Computed values

We ran DFT (r2SCAN) on InPtNi2 in P4/mmm and found that its elastic constant (C11) is 264 GPa, its elastic constant (C12) is 153 GPa, its elastic constant (C13) is 151 GPa, its elastic constant (C33) is 226 GPa, its elastic constant (C44) is 108 GPa and its elastic constant (C66) is 92.0 GPa.

We ran DFT (r2SCAN) on Mo6NbTa5 in Immm and found that its elastic constant (C11) is 339 GPa, its elastic constant (C12) is 160 GPa, its elastic constant (C13) is 216 GPa, its elastic constant (C22) is 395 GPa, its elastic constant (C23) is 161 GPa and its elastic constant (C33) is 339 GPa.

We ran r2SCAN+U on Ni5P6TeO24 in R3 and found that its elastic constant (C15) is 0.7 GPa.

When PuB12 in Fm-3m is calculated with DFT (r2SCAN), the elastic constant (C11) is 472 GPa, the elastic constant (C12) is 100 GPa and the elastic constant (C44) is 257 GPa.

We ran DFT (r2SCAN) on GaCaBaGe in Amm2 and found that its elastic constant (C11) is 83.3 GPa, its elastic constant (C12) is 15.4 GPa, its elastic constant (C13) is 17.4 GPa, its elastic constant (C22) is 69.9 GPa, its elastic constant (C23) is 21.1 GPa and its elastic constant (C33) is 37.7 GPa.

When GaK3S3 in P2_1/c is calculated with r2SCAN+rVV10, the elastic constant (C44) is 8.6 GPa, the elastic constant (C55) is 12.3 GPa, the elastic constant (C66) is 5.8 GPa, the elastic constant (C15) is 4.6 GPa, the elastic constant (C25) is -3.7 GPa and the elastic constant (C35) is 3.6 GPa.

We ran DFT (r2SCAN) on CoY2Ge2 in C2/m and found that its elastic constant (C11) is 158 GPa, its elastic constant (C12) is 67.7 GPa, its elastic constant (C13) is 41.6 GPa, its elastic constant (C22) is 184 GPa, its elastic constant (C23) is 48.4 GPa and its elastic constant (C33) is 179 GPa.

When C16H4N2S2F6 in P-1 is calculated with r2SCAN+rVV10, the elastic constant (C11) is 18.8 GPa, the elastic constant (C12) is 8.3 GPa, the elastic constant (C13) is 9.4 GPa, the elastic constant (C22) is 28.6 GPa, the elastic constant (C23) is 4.7 GPa and the elastic constant (C33) is 67.0 GPa.